DFT results

Compound & Space group & Method & Bulk modulus B [GPa] \\
\hline
ZrTiC2 & Pmmn & HSE & 251 \\